Compound; Space group; Case; Method; Remark; Result
diamond cubic silicon; Fd-3m; boron on a lattice site paired with nitrogen on a lattice site (B_Si–N_Si); HSE06; -; "binding energy (positive if they attract) (Fermi level at the valence band's top) 0.55 eV; binding energy (positive if they attract) (Fermi level at mid-gap) 0.45 eV; binding energy (positive if they attract) (Fermi level at the conduction band's bottom) -0.17 eV; binding energy (positive if they attract) (between neutral defects) 1.02 eV"
monoclinic HfO2; P21/c; La on Hf's site next to Sc on Hf's site; HSE06; the host may rearrange around La_Hf–Sc_Hf(0); binding energy (positive if they attract) (between neutral defects) 1.26 eV
alpha-quartz SiO2; P3221; Hf on Si's site next to a vacancy of Si; PBE0; "the host may rearrange around Hf_Si–v_Si(-1); Hf_Si–v_Si can rearrange into a lower defect"; binding energy (positive if they attract) (Hf_Si(0) + v_Si(-1) → Hf_Si–v_Si(-1)) 4.30 eV
bixbyite In2O3; Ia-3; Mg on In's site next to Zn on In's site; HSE06; -; "binding energy (positive if they attract) (Mg_In(0) + Zn_In(0) → Mg_In–Zn_In(0)) 1.51 eV; binding energy (positive if they attract) (Mg_In(-1) + Zn_In(-1) → Mg_In–Zn_In(-2)) -0.37 eV"
alpha-gallium nitride; -; aluminum-on-gallium substitution paired with a zinc-on-gallium substitution (Al_Ga–Zn_Ga); HSE06; -; "binding energy (positive if they attract) (Fermi level at the valence band's top) 0.01 eV; binding energy (positive if they attract) (Fermi level at mid-gap) 0.03 eV; binding energy (positive if they attract) (Fermi level at the conduction band's bottom) 0.03 eV; binding energy (positive if they attract) (between neutral defects) 0.01 eV"
anatase (titanium dioxide); -; fluorine-on-oxygen substitution paired with a nitrogen-on-oxygen substitution (F_O–N_O); r2SCAN; "F_O–N_O(+8) may not be converged; the host may rearrange around N_O(+7); N_O(+7) may not be converged"; binding energy (positive if they attract) (F_O(+1) + N_O(+7) → F_O–N_O(+8)) -1.25 eV
alpha-alumina; -; gallium-on-aluminum substitution paired with a zinc-on-aluminum substitution (Ga_Al–Zn_Al); HSE06; "some electrons of Ga_Al–Zn_Al(-3) may be the host's own; some electrons of Ga_Al(-2) may be the host's own"; binding energy (positive if they attract) (Fermi level at the conduction band's bottom) -0.72 eV
baddeleyite (zirconia); -; strontium-on-zirconium substitution paired with interstitial fluorine (Sr_Zr–F_i); r2SCAN; "Sr_Zr–F_i(0) can rearrange into a lower defect; the host may rearrange around Sr_Zr–F_i(0); Sr_Zr–F_i can rearrange into a lower defect; the host may rearrange around Sr_Zr(0); the host may rearrange around F_i(0); F_i can rearrange into a lower defect"; binding energy (positive if they attract) (Sr_Zr(0) + F_i(0) → Sr_Zr–F_i(0)) 1.66 eV
monoclinic gallium oxide; -; carbon-on-oxygen substitution paired with interstitial lithium (C_O–Li_i); r2SCAN; "the host may rearrange around C_O–Li_i(+3); the host may rearrange around C_O(+2)"; binding energy (positive if they attract) (C_O(+2) + Li_i(+1) → C_O–Li_i(+3)) -0.49 eV
tetragonal hafnium silicate; I41/amd; aluminum-on-silicon substitution paired with an aluminum-on-silicon substitution (Al_Si–Al_Si); HSE06; the host may rearrange around Al_Si–Al_Si(+1); binding energy (positive if they attract) (Al_Si(0) + Al_Si(+1) → Al_Si–Al_Si(+1)) 1.09 eV
wurtzite zinc oxide; -; aluminum-on-zinc substitution paired with the oxygen vacancy (Al_Zn–V_O); HSE06; -; "binding energy (positive if they attract) (Al_Zn(+1) + v_O(+2) → Al_Zn–v_O(+3)) -1.06 eV; binding energy (positive if they attract) (Al_Zn(+1) + v_O(0) → Al_Zn–v_O(+1)) -1.06 eV"
β-Si3N4; P63/m; vacancy of N next to interstitial H; PBE0; -; "binding energy (positive if they attract) (v_N(+1) + H_i(+1) → v_N–H_i(+2)) 0.19 eV; binding energy (positive if they attract) (v_N(-1) + H_i(-1) → v_N–H_i(-2)) 1.13 eV; binding energy (positive if they attract) (v_N(-2) + H_i(-1) → v_N–H_i(-3)) 0.51 eV"